Computed values

DFT-r2SCAN run on BaBi2Nb2O9 (Cmc21) (remark: without LO-TO splitting) finished: highest zone-center phonon frequency = 879 cm⁻¹